crystal; method; remark; relaxed-ion inverse interface capacitance [m²/F]; relaxed-ion EOT penalty [angstrom]
I-42m Zr3GeO8(001) on Fm-3m TaC(100); r2SCAN+rVV10; "an idealized interface; this method failed its lab check"; -0.5; -0.2